PBEsol run on Pt5Au (Cmmm) finished: mean atomic volume = 15.3 Å³ per atom
rev-vdW-DF2 run on Hf4Nb4ZnIn (Cmmm, orthorhombic) finished: mean atomic volume = 19.6 Å³ per atom
PBEsol run on LaIrRh (Imma, orthorhombic) finished: mean atomic volume = 18.4 Å³ per atom
MACE-MPA-0 (machine-learned potential) run on Cd2Zn5Te7 (R3m) finished: mean atomic volume = 31.8 Å³ per atom
HSE06 run on Ir5Pt (Cmmm, orthorhombic), -1% isotropic strain within the (001) plane finished: mean atomic volume = 14.0 Å³ per atom
PBEsol run on Ag4BC (P4/mmm, tetragonal) finished: mean atomic volume = 14.1 Å³ per atom
r2SCAN run on WPt2 (I4/mmm, tetragonal) finished: mean atomic volume = 15.5 Å³ per atom
SevenNet-l3i5 (machine-learned potential) run on HfZr2VN4 (Pmmm) finished: mean atomic volume = 11.4 Å³ per atom